Calculated properties

When 3R-TaS2 (R3m) (+0.5% biaxial strain in the (0001) plane) is calculated with r2SCAN+D3(BJ), the D(E) averaged from about 0.2 eV below to about 0.2 eV above E<sub>F</sub> is 0.759 states/eV per atom, the avg. Fermi velocity v<sub>F</sub> is 2.647 10⁵ m/s, the energy difference ΔE with respect to the unstrained lattice is 0.810 meV/atom and the mean biaxial stress (tension positive) is 1.375 GPa.

When AlMo<sub>4</sub>Ti<sub>5</sub> (P4/mmm, No. 123) is calculated with HSE06, the enthalpy of formation is -0.11 eV/atom.

When NiRhVTa<sub>5</sub> (P1, No. 1) (P1 ordering, 50% unlike pairs) is calculated with HISS, the D(E) averaged from about 0.4 eV below to about 0.4 eV above E<sub>F</sub> is 0.563 states/eV per atom.

When In<sub>2</sub>YRbCl<sub>6</sub> (R3, No. 146) is calculated with vdW-DF-cx (remark: doubtful: it includes the strain energy of another functional's geometry), the enthalpy of formation is -1.87 eV/atom.

When Pb2Cd5SeTe6 (R3m) is calculated with MACE-MPA-0 (machine-learned potential) (remark: without LO-TO splitting), the highest Γ-point phonon frequency is 138 cm^-1.

When Ti<sub>2</sub>GaCuO<sub>6</sub> (R3, No. 146) is calculated with HSE06, the calculated direct band gap is 2.131 eV.

We ran B3LYP on Hg<sub>4</sub>ZnSe<sub>2</sub>Te<sub>3</sub> (I-4m2, No. 119) (lattice parameters set to CdHg<sub>4</sub>Se<sub>2</sub>Te<sub>3</sub> values) and found that its calculated energy gap is 0.24 eV.

We ran HSE03 on In<sub>6</sub>N<sub>5</sub>As (P31m, No. 157) and found that its calculated energy gap is 0.19 eV.

We ran PBEsol on NiUP<sub>2</sub> (P4/nmm, No. 129) and found that its unit-cell edge length a is 3.695 angstrom, its lattice parameter c is 8.959 angstrom, its D<sub>calc</sub> is 9.736 g/cm³, its mean distance to the closest neighbouring atom is 2.502 angstrom, its smallest first-neighbour distance of uranium is 2.794 angstrom and its distance from U to its farthest first-shell neighbor is 2.998 angstrom.

When Ga<sub>2</sub>Co<sub>2</sub>Sr (Fddd, No. 70) is calculated with PET-OMat-S (machine-learned potential), the enthalpy of formation is -0.22 eV/atom.

We ran PBEsol on ZnMg5Se4Te2 (P3m1) and found that its enthalpy of formation is -0.96 eV/atom.

When KCsS (Pnma, No. 62) is calculated with MS-PBEl, the m<sub>e</sub>* is 0.33 mₑ.